## Li2IrReO6 (space group R3), neutral Ir-on-Li antisite (site 1 of 2), 40-atom cell, from the pure elements
SevenNet-l3i5 (machine-learned potential) results
formation energy: 4.58 eV